Relaxed structures from a DFT study of RuCp2 adsorbed on β-Si3N4(0001) with 6.0 Si-H and 6.0 NH per nm²

They can include metastable forms and reference structures, such as a clean host or a free molecule. Learned potentials proposed many of the starting structures, and made any amorphous part.

A slab (C10H46N60RuSi45), relaxed in r2SCAN+rVV10 with the first 60 atoms held:
162
Lattice="13.1581 0 0 -6.5791 11.3953 0 0 0 29" pbc="T T F"
H 10.907 0.976 5
H 6.859 1.361 5
H 1.971 1.461 5
H 4.328 4.775 5
H 0.28 5.159 5
H 8.55 5.26 5
H -2.251 8.573 5
H 6.859 8.957 5
H 1.971 9.058 5
H 4.546 1.866 5.36
H -0.657 2.727 5.36
H 9.268 3.005 5.359
H -2.033 5.664 5.36
H 5.922 6.525 5.36
H 2.689 6.803 5.359
H 4.546 9.463 5.36
H -0.657 10.323 5.36
H -3.89 10.602 5.359
N 8.772 0 6.197
Si 10.487 0.212 6.197
Si 7.731 1.379 6.197
Si 1.52 2.207 6.197
N -0.203 2.392 6.197
N 4.609 2.426 6.197
N 8.752 2.779 6.197
N 2.193 3.798 6.197
Si 3.908 4.011 6.197
Si 1.152 5.177 6.197
Si 8.099 6.006 6.197
N -1.97 6.225 6.197
N 6.376 6.191 6.197
N 2.173 6.577 6.197
N -4.386 7.597 6.197
Si -2.672 7.809 6.197
Si 7.731 8.975 6.197
Si 1.52 9.804 6.197
N -0.203 9.989 6.197
N 4.609 10.023 6.197
N -4.406 10.375 6.197
N 4.386 0 7.649
N 10.985 1.02 7.649
N 1.97 1.372 7.649
N 6.782 1.406 7.649
Si 5.059 1.591 7.649
Si -1.152 2.42 7.649
Si 9.251 3.586 7.649
N -2.193 3.799 7.649
N 4.406 4.818 7.649
N 0.203 5.205 7.649
N 8.549 5.171 7.649
Si -1.52 5.389 7.649
Si 5.427 6.218 7.649
Si 2.672 7.384 7.649
N 4.386 7.597 7.649
N -2.173 8.617 7.649
N 1.97 8.969 7.649
N 6.782 9.003 7.649
Si 5.059 9.188 7.649
Si -1.152 10.017 7.649
Si -3.908 11.183 7.649
N 8.772 0.002 9.11
Si 10.489 0.202 9.094
Si 7.739 1.386 9.094
Si 1.51 2.212 9.094
N -0.218 2.394 9.103
N 4.617 2.412 9.105
N 8.76 2.792 9.104
N 2.193 3.799 9.111
Si 3.909 3.999 9.095
Si 1.16 5.184 9.094
Si 8.088 6.01 9.094
N -1.963 6.212 9.103
N 6.36 6.189 9.104
N 2.181 6.589 9.103
N -4.386 7.596 9.11
Si -2.67 7.799 9.094
Si 7.738 8.981 9.093
Si 1.51 9.81 9.091
N -0.218 9.99 9.107
N 4.617 10.011 9.103
N -4.399 10.387 9.105
N 10.965 1.023 10.532
N 1.987 1.394 10.533
N 6.792 1.384 10.534
N 4.382 4.82 10.534
N 0.212 5.186 10.534
N 8.56 5.189 10.534
N -2.202 8.622 10.532
N 1.997 8.992 10.523
N 6.787 8.972 10.529
Si 5.076 1.591 10.573
Si -1.16 2.408 10.568
Si 9.242 3.602 10.568
Si -1.503 5.391 10.569
Si 5.417 6.202 10.569
Si 2.663 7.4 10.566
Si 5.074 9.185 10.566
Si -1.158 9.998 10.576
Si -3.917 11.199 10.569
N -2.194 3.8 10.683
N 4.385 7.595 10.685
N -2.192 11.394 10.69
N -4.479 10.345 11.947
Si 10.479 0.255 12.005
Si 7.701 1.347 12.007
Si 1.562 2.201 12.007
N -0.144 2.366 11.951
N 4.606 2.493 11.957
N 8.698 2.742 11.952
Si 3.896 4.053 12.009
Si 1.12 5.149 12.008
Si 8.137 5.995 12.007
N 6.432 6.156 11.954
N -1.975 6.295 11.953
N 2.109 6.55 11.955
Si -2.691 7.855 12.006
Si 7.694 8.946 12.003
Si 1.574 9.794 11.995
N -0.134 9.934 11.956
N 4.609 10.09 11.951
N 8.776 0.001 12.156
N 2.193 3.803 12.158
N 8.765 7.598 12.156
H 4.538 1.941 12.804
H -0.599 2.686 12.796
H 9.209 2.972 12.794
H -2.03 5.737 12.795
H 5.973 6.471 12.799
H 2.62 6.779 12.797
H 4.554 9.533 12.793
H -0.585 10.132 12.843
H -4.102 10.683 12.822
H 2.045 8.991 13.144
H 10.948 1.04 13.17
H 2.006 1.402 13.17
H 6.787 1.359 13.166
H 4.364 4.843 13.17
H 0.203 5.163 13.171
H 8.587 5.197 13.171
H -2.224 8.639 13.166
H 6.785 8.967 13.173
H -2.145 11.22 13.495
H -0.005 8.153 14.075
C -2.286 11.256 14.566
H -3.967 9.805 14.919
C -0.059 8.38 15.13
H 5.829 1.355 15.222
C -3.262 10.522 15.313
H 1.594 9.862 15.426
C 5.025 0.682 15.48
H -1.759 7.1 15.821
C 0.79 9.279 15.847
Ru -1.276 9.975 16.013
C -0.985 7.814 16.056
C -3.132 10.894 16.686
C 4.503 0.455 16.788
C 0.39 9.264 17.218
C -0.707 8.357 17.348
H -3.726 10.514 17.502
H 4.845 0.926 17.697
H 0.838 9.834 18.017
H -1.233 8.125 18.261

A slab (C10H46N60RuSi45), relaxed in r2SCAN+rVV10 with the first 60 atoms held:
162
Lattice="13.1581 0 0 -6.5791 11.3953 0 0 0 29" pbc="T T F"
H 10.907 0.976 5
H 6.859 1.361 5
H 1.971 1.461 5
H 4.328 4.775 5
H 0.28 5.159 5
H 8.55 5.26 5
H -2.251 8.573 5
H 6.859 8.957 5
H 1.971 9.058 5
H 4.546 1.866 5.36
H -0.657 2.727 5.36
H 9.268 3.005 5.359
H -2.033 5.664 5.36
H 5.922 6.525 5.36
H 2.689 6.803 5.359
H 4.546 9.463 5.36
H -0.657 10.323 5.36
H -3.89 10.602 5.359
N 8.772 0 6.197
Si 10.487 0.212 6.197
Si 7.731 1.379 6.197
Si 1.52 2.207 6.197
N -0.203 2.392 6.197
N 4.609 2.426 6.197
N 8.752 2.779 6.197
N 2.193 3.798 6.197
Si 3.908 4.011 6.197
Si 1.152 5.177 6.197
Si 8.099 6.006 6.197
N -1.97 6.225 6.197
N 6.376 6.191 6.197
N 2.173 6.577 6.197
N -4.386 7.597 6.197
Si -2.672 7.809 6.197
Si 7.731 8.975 6.197
Si 1.52 9.804 6.197
N -0.203 9.989 6.197
N 4.609 10.023 6.197
N -4.406 10.375 6.197
N 4.386 0 7.649
N 10.985 1.02 7.649
N 1.97 1.372 7.649
N 6.782 1.406 7.649
Si 5.059 1.591 7.649
Si -1.152 2.42 7.649
Si 9.251 3.586 7.649
N -2.193 3.799 7.649
N 4.406 4.818 7.649
N 0.203 5.205 7.649
N 8.549 5.171 7.649
Si -1.52 5.389 7.649
Si 5.427 6.218 7.649
Si 2.672 7.384 7.649
N 4.386 7.597 7.649
N -2.173 8.617 7.649
N 1.97 8.969 7.649
N 6.782 9.003 7.649
Si 5.059 9.188 7.649
Si -1.152 10.017 7.649
Si -3.908 11.183 7.649
N 8.772 0.002 9.11
Si 10.489 0.202 9.094
Si 7.739 1.386 9.094
Si 1.511 2.212 9.095
N -0.218 2.393 9.103
N 4.617 2.412 9.105
N 8.76 2.792 9.104
N 2.193 3.799 9.111
Si 3.91 3.999 9.095
Si 1.16 5.184 9.094
Si 8.088 6.01 9.094
N -1.963 6.213 9.104
N 6.36 6.189 9.104
N 2.181 6.588 9.103
N -4.386 7.596 9.11
Si -2.67 7.8 9.094
Si 7.739 8.981 9.093
Si 1.51 9.81 9.09
N -0.219 9.99 9.106
N 4.617 10.011 9.103
N -4.398 10.387 9.105
N 10.965 1.023 10.533
N 1.987 1.394 10.534
N 6.792 1.385 10.535
N 4.383 4.82 10.534
N 0.212 5.187 10.534
N 8.561 5.189 10.534
N -2.201 8.622 10.534
N 1.995 8.99 10.521
N 6.787 8.97 10.528
Si 5.077 1.591 10.572
Si -1.161 2.408 10.567
Si 9.242 3.602 10.568
Si -1.504 5.391 10.569
Si 5.418 6.203 10.569
Si 2.663 7.4 10.566
Si 5.075 9.185 10.566
Si -1.157 9.999 10.576
Si -3.917 11.199 10.57
N 4.388 -0.001 10.69
N -2.194 3.8 10.683
N 4.385 7.595 10.685
N -4.48 10.345 11.947
Si 10.48 0.254 12.006
Si 7.701 1.347 12.008
Si 1.561 2.201 12.008
N -0.145 2.366 11.951
N 4.605 2.494 11.956
N 8.698 2.742 11.953
Si 3.896 4.054 12.008
Si 1.12 5.149 12.008
Si 8.139 5.995 12.007
N 6.433 6.157 11.954
N -1.976 6.293 11.953
N 2.11 6.549 11.953
Si -2.688 7.855 12.008
Si 7.694 8.946 12.003
Si 1.574 9.793 11.993
N -0.133 9.937 11.956
N 4.61 10.089 11.951
N 8.777 0 12.158
N 2.193 3.803 12.159
N 8.767 7.599 12.157
H 4.524 1.939 12.799
H -0.601 2.683 12.797
H 9.208 2.974 12.795
H -2.034 5.735 12.794
H 5.975 6.473 12.799
H 2.624 6.777 12.795
H 4.551 9.531 12.793
H -0.58 10.165 12.838
H -4.12 10.692 12.826
H 2.049 8.986 13.137
H 10.948 1.039 13.171
H 2.004 1.402 13.172
H 6.788 1.357 13.169
H 4.364 4.843 13.17
H 0.203 5.164 13.171
H 8.589 5.198 13.171
H -2.217 8.636 13.17
H 6.785 8.966 13.172
H -2.182 11.25 13.469
H 0.028 8.273 14.225
C -2.337 11.325 14.537
H -3.872 9.734 14.944
H 5.62 1.594 15.133
C 0.048 8.622 15.247
H 1.585 10.254 15.208
C -3.246 10.535 15.312
C 4.88 0.861 15.415
C 0.874 9.666 15.77
Ru -1.222 10.22 16.041
H -1.47 7.314 16.241
C -0.744 8.109 16.317
C 4.368 0.644 16.73
C -3.166 10.98 16.666
C 0.593 9.793 17.165
C -0.406 8.83 17.503
H -3.728 10.582 17.497
H 4.654 1.187 17.617
H 1.057 10.492 17.844
H -0.831 8.675 18.483

A slab (C10H46N60RuSi45), relaxed in r2SCAN+rVV10 with the first 60 atoms held:
162
Lattice="13.1581 0 0 -6.5791 11.3953 0 0 0 29" pbc="T T F"
H 10.907 0.976 5
H 6.859 1.361 5
H 1.971 1.461 5
H 4.328 4.775 5
H 0.28 5.159 5
H 8.55 5.26 5
H -2.251 8.573 5
H 6.859 8.957 5
H 1.971 9.058 5
H 4.546 1.866 5.36
H -0.657 2.727 5.36
H 9.268 3.005 5.359
H -2.033 5.664 5.36
H 5.922 6.525 5.36
H 2.689 6.803 5.359
H 4.546 9.463 5.36
H -0.657 10.323 5.36
H -3.89 10.602 5.359
N 8.772 0 6.197
Si 10.487 0.212 6.197
Si 7.731 1.379 6.197
Si 1.52 2.207 6.197
N -0.203 2.392 6.197
N 4.609 2.426 6.197
N 8.752 2.779 6.197
N 2.193 3.798 6.197
Si 3.908 4.011 6.197
Si 1.152 5.177 6.197
Si 8.099 6.006 6.197
N -1.97 6.225 6.197
N 6.376 6.191 6.197
N 2.173 6.577 6.197
N -4.386 7.597 6.197
Si -2.672 7.809 6.197
Si 7.731 8.975 6.197
Si 1.52 9.804 6.197
N -0.203 9.989 6.197
N 4.609 10.023 6.197
N -4.406 10.375 6.197
N 4.386 0 7.649
N 10.985 1.02 7.649
N 1.97 1.372 7.649
N 6.782 1.406 7.649
Si 5.059 1.591 7.649
Si -1.152 2.42 7.649
Si 9.251 3.586 7.649
N -2.193 3.799 7.649
N 4.406 4.818 7.649
N 0.203 5.205 7.649
N 8.549 5.171 7.649
Si -1.52 5.389 7.649
Si 5.427 6.218 7.649
Si 2.672 7.384 7.649
N 4.386 7.597 7.649
N -2.173 8.617 7.649
N 1.97 8.969 7.649
N 6.782 9.003 7.649
Si 5.059 9.188 7.649
Si -1.152 10.017 7.649
Si -3.908 11.183 7.649
N 8.772 0.001 9.11
Si 10.488 0.203 9.094
Si 7.739 1.387 9.094
Si 1.51 2.211 9.094
N -0.218 2.392 9.103
N 4.617 2.413 9.104
N 8.759 2.793 9.104
N 2.194 3.797 9.109
Si 3.91 4 9.094
Si 1.161 5.182 9.091
Si 8.088 6.011 9.095
N -1.963 6.212 9.104
N 6.359 6.191 9.106
N 2.181 6.589 9.107
N -4.386 7.597 9.11
Si -2.67 7.799 9.094
Si 7.739 8.982 9.094
Si 1.51 9.809 9.092
N -0.218 9.99 9.103
N 4.616 10.011 9.105
N -4.398 10.387 9.103
N 10.957 1.03 10.53
N 1.983 1.388 10.532
N 6.792 1.388 10.534
N 4.381 4.822 10.533
N 0.209 5.168 10.524
N 8.563 5.191 10.534
N -2.193 8.619 10.533
N 1.989 8.992 10.529
N 6.792 8.979 10.533
Si 5.077 1.59 10.568
Si -1.161 2.408 10.566
Si 9.241 3.603 10.568
Si -1.502 5.389 10.567
Si 5.418 6.205 10.573
Si 2.658 7.4 10.575
Si 5.077 9.188 10.569
Si -1.158 10.001 10.569
Si -3.914 11.196 10.568
N 4.388 -0.001 10.684
N -2.195 3.8 10.685
N 4.383 7.597 10.69
N 4.616 10.1 11.949
Si 10.479 0.259 12.004
Si 7.701 1.353 12.006
Si 1.561 2.193 12.005
N -0.145 2.359 11.951
N 4.605 2.492 11.952
N 8.693 2.749 11.954
Si 3.895 4.053 12.006
Si 1.117 5.136 11.996
Si 8.14 5.995 12.009
N 6.435 6.16 11.957
N -1.961 6.295 11.955
N 2.088 6.547 11.955
Si -2.68 7.852 12.008
Si 7.702 8.942 12.008
Si 1.572 9.8 12.002
N -0.138 9.956 11.952
N -4.459 10.337 11.952
N 8.776 0.008 12.155
N 2.193 3.795 12.154
N -4.383 7.595 12.158
H 4.55 1.935 12.794
H -0.6 2.685 12.794
H 9.195 2.989 12.8
H -2.02 5.738 12.798
H 5.987 6.479 12.807
H 2.458 6.86 12.846
H 4.679 9.585 12.817
H -0.594 10.286 12.794
H -3.953 10.57 12.796
H 0.19 5.133 13.15
H 10.951 1.037 13.174
H 2.007 1.395 13.17
H 6.786 1.361 13.171
H 4.367 4.838 13.165
H 8.59 5.195 13.17
H -2.211 8.64 13.17
H 2.027 9.004 13.157
H 6.787 8.957 13.17
H 4.18 7.603 13.557
H 0.406 7.396 13.96
C 4.23 7.704 14.632
C 0.572 7.422 15.026
H 3.992 9.917 14.956
H 4.54 5.595 15.32
C 4.149 8.93 15.366
H 0.451 9.609 15.489
H 0.839 5.265 15.562
C 4.434 6.64 15.566
C 0.584 8.596 15.837
C 0.793 6.296 15.877
Ru 2.528 7.623 15.998
C 4.308 8.621 16.751
C 4.481 7.209 16.874
C 0.937 6.774 17.215
C 0.806 8.197 17.191
H 4.297 9.333 17.562
H 4.624 6.666 17.796
H 0.866 8.854 18.045
H 1.112 6.169 18.091

A slab (C10H46N60RuSi45), relaxed in r2SCAN+rVV10 with the first 60 atoms held:
162
Lattice="13.1581 0 0 -6.5791 11.3953 0 0 0 29" pbc="T T F"
H 10.907 0.976 5
H 6.859 1.361 5
H 1.971 1.461 5
H 4.328 4.775 5
H 0.28 5.159 5
H 8.55 5.26 5
H -2.251 8.573 5
H 6.859 8.957 5
H 1.971 9.058 5
H 4.546 1.866 5.36
H -0.657 2.727 5.36
H 9.268 3.005 5.359
H -2.033 5.664 5.36
H 5.922 6.525 5.36
H 2.689 6.803 5.359
H 4.546 9.463 5.36
H -0.657 10.323 5.36
H -3.89 10.602 5.359
N 8.772 0 6.197
Si 10.487 0.212 6.197
Si 7.731 1.379 6.197
Si 1.52 2.207 6.197
N -0.203 2.392 6.197
N 4.609 2.426 6.197
N 8.752 2.779 6.197
N 2.193 3.798 6.197
Si 3.908 4.011 6.197
Si 1.152 5.177 6.197
Si 8.099 6.006 6.197
N -1.97 6.225 6.197
N 6.376 6.191 6.197
N 2.173 6.577 6.197
N -4.386 7.597 6.197
Si -2.672 7.809 6.197
Si 7.731 8.975 6.197
Si 1.52 9.804 6.197
N -0.203 9.989 6.197
N 4.609 10.023 6.197
N -4.406 10.375 6.197
N 4.386 0 7.649
N 10.985 1.02 7.649
N 1.97 1.372 7.649
N 6.782 1.406 7.649
Si 5.059 1.591 7.649
Si -1.152 2.42 7.649
Si 9.251 3.586 7.649
N -2.193 3.799 7.649
N 4.406 4.818 7.649
N 0.203 5.205 7.649
N 8.549 5.171 7.649
Si -1.52 5.389 7.649
Si 5.427 6.218 7.649
Si 2.672 7.384 7.649
N 4.386 7.597 7.649
N -2.173 8.617 7.649
N 1.97 8.969 7.649
N 6.782 9.003 7.649
Si 5.059 9.188 7.649
Si -1.152 10.017 7.649
Si -3.908 11.183 7.649
N 8.773 -0.001 9.11
Si 10.489 0.201 9.094
Si 7.74 1.384 9.092
Si 1.509 2.211 9.094
N -0.219 2.392 9.104
N 4.615 2.413 9.107
N 8.76 2.79 9.103
N 2.191 3.798 9.11
Si 3.907 4 9.091
Si 1.159 5.184 9.094
Si 8.089 6.01 9.094
N -1.964 6.211 9.103
N 6.361 6.191 9.104
N 2.18 6.59 9.103
N -4.386 7.597 9.11
Si -2.67 7.799 9.094
Si 7.74 8.983 9.095
Si 1.511 9.808 9.094
N -0.218 9.989 9.105
N 4.618 10.01 9.104
N -4.397 10.389 9.106
N 10.963 1.021 10.534
N 1.986 1.392 10.533
N 6.793 1.378 10.528
N 4.371 4.832 10.524
N 0.21 5.186 10.532
N 8.56 5.187 10.533
N -2.199 8.62 10.534
N 1.991 8.988 10.53
N 6.793 8.981 10.534
Si 5.079 1.595 10.575
Si -1.161 2.405 10.568
Si 9.24 3.599 10.569
Si -1.506 5.388 10.568
Si 5.418 6.203 10.567
Si 2.666 7.398 10.566
Si 5.079 9.187 10.569
Si -1.161 10.002 10.569
Si -3.915 11.198 10.573
N 4.387 0.002 10.69
N 10.963 3.797 10.684
N 4.388 7.597 10.685
N -0.141 9.946 11.949
Si 10.479 0.251 12.006
Si 7.701 1.335 12.002
Si 1.562 2.197 12.006
N -0.145 2.363 11.952
N 4.626 2.515 11.955
N 8.691 2.739 11.952
Si 3.89 4.061 11.997
Si 1.119 5.148 12.005
Si 8.14 5.992 12.008
N 6.432 6.148 11.955
N -1.977 6.29 11.952
N 2.115 6.543 11.951
Si -2.686 7.851 12.008
Si 7.7 8.945 12.009
Si 1.564 9.788 12.004
N 4.613 10.089 11.955
N -4.462 10.339 11.957
N 2.19 3.8 12.154
N 8.769 7.595 12.158
N 2.199 11.388 12.155
H 4.717 2.04 12.847
H -0.6 2.689 12.795
H 9.204 2.968 12.793
H -2.028 5.735 12.796
H 5.979 6.478 12.798
H 2.625 6.774 12.794
H 4.57 9.535 12.8
H -0.617 10.156 12.816
H -3.962 10.569 12.807
H 10.943 1.04 13.171
H 6.784 1.337 13.156
H 2.005 1.396 13.165
H 4.351 4.864 13.151
H 0.205 5.161 13.17
H 8.588 5.191 13.17
H -2.216 8.636 13.17
H 2.002 8.99 13.174
H 6.783 8.955 13.17
H 4.487 0.186 13.567
H 6.216 3.554 13.944
C 4.551 0.1 14.643
C 6.171 3.397 15.011
H -0.007 10.565 14.968
H 2.585 0.923 15.33
H 8.12 2.382 15.441
C -0.933 10.941 15.378
C 3.536 0.479 15.577
H 4.191 4.272 15.58
C 7.187 2.786 15.805
C 5.105 3.782 15.88
Ru 5.359 1.613 15.996
C -1.275 10.974 16.764
C 4.003 0.156 16.886
C 6.753 2.798 17.166
C 5.464 3.414 17.212
H -0.657 10.624 17.576
H 3.467 0.319 17.808
H 7.302 2.41 18.011
H 4.869 3.573 18.098

A slab (C10H46N60RuSi45), relaxed in r2SCAN+rVV10 with the first 60 atoms held:
162
Lattice="13.1581 0 0 -6.5791 11.3953 0 0 0 29" pbc="T T F"
H 10.907 0.976 5
H 6.859 1.361 5
H 1.971 1.461 5
H 4.328 4.775 5
H 0.28 5.159 5
H 8.55 5.26 5
H -2.251 8.573 5
H 6.859 8.957 5
H 1.971 9.058 5
H 4.546 1.866 5.36
H -0.657 2.727 5.36
H 9.268 3.005 5.359
H -2.033 5.664 5.36
H 5.922 6.525 5.36
H 2.689 6.803 5.359
H 4.546 9.463 5.36
H -0.657 10.323 5.36
H -3.89 10.602 5.359
N 8.772 0 6.197
Si 10.487 0.212 6.197
Si 7.731 1.379 6.197
Si 1.52 2.207 6.197
N -0.203 2.392 6.197
N 4.609 2.426 6.197
N 8.752 2.779 6.197
N 2.193 3.798 6.197
Si 3.908 4.011 6.197
Si 1.152 5.177 6.197
Si 8.099 6.006 6.197
N -1.97 6.225 6.197
N 6.376 6.191 6.197
N 2.173 6.577 6.197
N -4.386 7.597 6.197
Si -2.672 7.809 6.197
Si 7.731 8.975 6.197
Si 1.52 9.804 6.197
N -0.203 9.989 6.197
N 4.609 10.023 6.197
N -4.406 10.375 6.197
N 4.386 0 7.649
N 10.985 1.02 7.649
N 1.97 1.372 7.649
N 6.782 1.406 7.649
Si 5.059 1.591 7.649
Si -1.152 2.42 7.649
Si 9.251 3.586 7.649
N -2.193 3.799 7.649
N 4.406 4.818 7.649
N 0.203 5.205 7.649
N 8.549 5.171 7.649
Si -1.52 5.389 7.649
Si 5.427 6.218 7.649
Si 2.672 7.384 7.649
N 4.386 7.597 7.649
N -2.173 8.617 7.649
N 1.97 8.969 7.649
N 6.782 9.003 7.649
Si 5.059 9.188 7.649
Si -1.152 10.017 7.649
Si -3.908 11.183 7.649
N 8.772 0.002 9.111
Si 10.488 0.202 9.094
Si 7.739 1.387 9.094
Si 1.51 2.212 9.094
N -0.218 2.394 9.103
N 4.617 2.413 9.104
N 8.759 2.792 9.104
N 2.193 3.799 9.111
Si 3.91 3.999 9.095
Si 1.16 5.184 9.094
Si 8.088 6.01 9.094
N -1.963 6.213 9.103
N 6.361 6.19 9.103
N 2.181 6.588 9.103
N -4.386 7.597 9.111
Si -2.67 7.8 9.095
Si 7.739 8.981 9.094
Si 1.509 9.81 9.09
N -0.219 9.99 9.107
N 4.617 10.011 9.103
N -4.398 10.387 9.106
N 10.964 1.023 10.533
N 1.986 1.395 10.534
N 6.792 1.385 10.534
N 4.384 4.821 10.533
N 0.212 5.187 10.534
N 8.561 5.189 10.534
N -2.199 8.622 10.534
N 1.993 8.99 10.521
N 6.788 8.97 10.529
Si 5.076 1.592 10.571
Si -1.162 2.408 10.567
Si 9.241 3.602 10.568
Si -1.504 5.391 10.568
Si 5.419 6.204 10.568
Si 2.664 7.399 10.566
Si 5.075 9.185 10.566
Si -1.158 10 10.577
Si -3.917 11.199 10.57
N 4.387 0 10.691
N -2.195 3.8 10.682
N 4.385 7.595 10.684
N -4.481 10.347 11.949
Si 10.479 0.254 12.006
Si 7.7 1.347 12.008
Si 1.559 2.202 12.007
N -0.146 2.367 11.95
N 4.603 2.495 11.954
N 8.697 2.742 11.952
Si 3.895 4.055 12.007
Si 1.12 5.15 12.008
Si 8.139 5.997 12.007
N 6.434 6.159 11.954
N -1.977 6.292 11.952
N 2.112 6.548 11.953
Si -2.686 7.855 12.009
Si 7.695 8.946 12.004
Si 1.573 9.791 11.994
N -0.134 9.94 11.958
N 4.609 10.09 11.951
N 8.776 0 12.159
N 2.192 3.803 12.158
N 8.768 7.6 12.159
H 4.497 1.933 12.79
H -0.603 2.683 12.796
H 9.206 2.975 12.795
H -2.032 5.735 12.794
H 5.976 6.479 12.798
H 2.626 6.776 12.794
H 4.552 9.532 12.793
H -0.577 10.187 12.837
H -4.128 10.698 12.829
H 2.048 8.985 13.138
H 10.948 1.039 13.171
H 2 1.403 13.171
H 6.788 1.357 13.171
H 4.363 4.845 13.169
H 0.203 5.165 13.171
H 8.588 5.198 13.171
H -2.208 8.633 13.172
H 6.785 8.966 13.172
H -2.181 11.28 13.426
H 0.092 8.399 14.421
C -2.368 11.393 14.485
H -3.749 9.682 14.943
H 5.409 1.817 15.023
H 1.552 10.6 15.008
C 4.736 1.029 15.326
C -3.211 10.556 15.282
C 0.157 8.884 15.384
C 0.931 10.045 15.696
Ru -1.179 10.479 16.054
C 4.22 0.825 16.641
C -0.512 8.468 16.574
C -3.203 11.069 16.614
H -1.174 7.621 16.664
C 0.739 10.344 17.08
H 4.434 1.435 17.505
H -3.74 10.656 17.454
C -0.153 9.369 17.622
H 1.189 11.162 17.62
H -0.495 9.321 18.645
